Simulation summary

Crystal; Space group; System; Method; Remark; Result
InAl5; P4/mmm; -; DFT-PBEsol; -; average DOS within approximately ±0.4 eV of the Fermi level 0.422 states/eV per atom
MAX-phase Ti2AlN; -; Mg atom occupying an Al lattice site, 1 in every 8 substituted; HSE12; -; average DOS within approximately ±0.4 eV of the Fermi level 0.303 states/eV per atom
Nb4WCr3N4; Amm2, #38; neutral Nb monovacancy (site 2 of 3), calculated in a cell of 24 atoms; BEEF-vdW; -; average DOS within approximately ±0.4 eV of the Fermi level 0.447 states/eV per atom
2H-metallic silver; -; -; hybrid DFT (HSE06); -; average DOS within approximately ±0.4 eV of the Fermi level 0.240 states/eV per atom
Ti4BN2; Cmcm, #63; neutral N monovacancy, calculated in a cell of 42 atoms; DFT (r2SCAN); -; average DOS within approximately ±0.4 eV of the Fermi level 0.470 states/eV per atom
Pd8InSn2; Immm, #71; -; rev-vdW-DF2; -; average DOS within approximately ±0.4 eV of the Fermi level 0.344 states/eV per atom
A15 V3Ir; -; Ru atom occupying an Ir lattice site, 1 in every 8 substituted; DFT (r2SCAN); -; average DOS within approximately ±0.4 eV of the Fermi level 0.701 states/eV per atom
Mg3ZrPt2; Pmc21, #26; -; r2SCAN+D3(BJ)-ATM; -; average DOS within approximately ±0.4 eV of the Fermi level 0.479 states/eV per atom
WOF3; -; ultrathin sheet; hybrid DFT (HSE06); -; average DOS within approximately ±0.4 eV of the Fermi level 0.429 states/eV per atom
BaGa3Al4; P4/mmm, #123; Ge atom occupying a Ga lattice site (8-fold site), 1 in every 24 substituted; DFT-PBEsol; -; average DOS within approximately ±0.4 eV of the Fermi level 0.242 states/eV per atom
LaRh6Sn4; P-6m2, #187; -; hybrid DFT (HSE06); -; "average DOS within approximately ±0.4 eV of the Fermi level 0.312 states/eV per atom; shear modulus (VRH average) 59.44 GPa; Hill Young's modulus E_H 159.0 GPa; elastic tensor component C11 232.4 GPa; elastic tensor component C12 128.5 GPa; elastic tensor component C13 131.0 GPa"
Ca2CoPt3Si4; P-4m2; neutral Co-on-Si antisite (site 2 of 3), 30-atom cell; DFT (r2SCAN); -; "average DOS within approximately ±0.4 eV of the Fermi level 0.475 states/eV per atom; electron spin polarization in an energy window around E_F -2.51 %; maximum spin magnetic moment on a single atom 1.949 μB"
NbWMo2Se8; Imm2, #44; neutral Se monovacancy (site 4 of 4), calculated in a cell of 24 atoms; hybrid DFT (HSE06); doubtful: the average over energy may be far from the value at the Fermi level itself, and can even change the other way; average DOS within approximately ±0.4 eV of the Fermi level 0.105 states/eV per atom
Au5Sn; R32; Lu substituting for Au (next to 10 Au and 2 Sn), 1 in 20; N12; -; average DOS within approximately ±0.4 eV of the Fermi level 0.321 states/eV per atom
Y6AsSe5; C2/m, #12; -; BEEF-vdW; -; average DOS within approximately ±0.4 eV of the Fermi level 0.465 states/eV per atom
NbW3; P42/mmc, #131; neutral W monovacancy (12-fold site), calculated in a cell of 32 atoms; DFT (r2SCAN); -; average DOS within approximately ±0.4 eV of the Fermi level 0.631 states/eV per atom
TiPdIn; P63/mmc, #194; -; DFT-PBEsol; -; average DOS within approximately ±0.4 eV of the Fermi level 0.740 states/eV per atom
NaCl-type gallium monotelluride; -; Pb atom occupying a Ga lattice site, 1 in every 27 substituted; HISS; doubtful; average DOS within approximately ±0.4 eV of the Fermi level 0.422 states/eV per atom
Pd2In3; P-3m1; Mn substituting for Pd, 1 in 12; DFT (r2SCAN); doubtful; "average DOS within approximately ±0.4 eV of the Fermi level 0.312 states/eV per atom; electron spin polarization in an energy window around E_F -4.29 %"
Ba3Sr3AgZn2; P31m; Ga substituting for Zn, 1 in 6; DFT-PBEsol; -; average DOS within approximately ±0.4 eV of the Fermi level 1.163 states/eV per atom
CaAuBi; Cmc21; neutral Ca vacancy, 24-atom cell; SG4; doubtful: the average over energy may be far from the value at the Fermi level itself, and can even change the other way; average DOS within approximately ±0.4 eV of the Fermi level 0.249 states/eV per atom
Sc4Rh3Cu; P4/mmm, #123; -; r2SCAN+SOC; -; average DOS within approximately ±0.4 eV of the Fermi level 0.451 states/eV per atom
Pt2Al; Pnma; Sn substituting for Pt (site 1 of 2), 1 in 16; DFT (r2SCAN); -; average DOS within approximately ±0.4 eV of the Fermi level 0.284 states/eV per atom
AuCu6Ga; P-6m2, #187; neutral Cu monovacancy (site 2 of 2), calculated in a cell of 24 atoms; r2SCAN-L; -; average DOS within approximately ±0.4 eV of the Fermi level 0.286 states/eV per atom
Zr2PtNi3Si4; P-4m2; neutral Zr-on-Ni antisite (5-fold site), 40-atom cell; MS-B86bl; -; average DOS within approximately ±0.4 eV of the Fermi level 0.512 states/eV per atom
Nb3Ti5C8; R3m; Sc substituting for Ti (site 4 of 5), 6.67% Sc; DFT (r2SCAN); -; average DOS within approximately ±0.4 eV of the Fermi level 0.248 states/eV per atom
TaNb7N5; Amm2, #38; neutral Nb monovacancy (site 1 of 4), calculated in a cell of 26 atoms; DFT (r2SCAN); -; average DOS within approximately ±0.4 eV of the Fermi level 0.482 states/eV per atom
NbW2SnS8; P3m1, #156; -; optB88-vdW; -; average DOS within approximately ±0.4 eV of the Fermi level 0.241 states/eV per atom
Ga2Al; P4/mmm, #123; -; r2SCAN+rVV10; -; average DOS within approximately ±0.4 eV of the Fermi level 0.354 states/eV per atom
RuIrO4; Cmmm, #65; Cl atom occupying an O lattice site (next to 2 Ir and 1 Ru), 1 in every 16 substituted; r2SCAN+D3(BJ)-ATM; -; average DOS within approximately ±0.4 eV of the Fermi level 0.486 states/eV per atom
Hf4SiN2; Cmcm, #63; -; DFT-PBEsol; -; average DOS within approximately ±0.4 eV of the Fermi level 0.373 states/eV per atom
CoNi5Al9; R3, #146; -; DFT-PBEsol; -; "average DOS within approximately ±0.4 eV of the Fermi level 0.347 states/eV per atom; mixing enthalpy with respect to P-3m1 Co2Al3 and P-3m1 Ni2Al3 -5.640 meV per atom"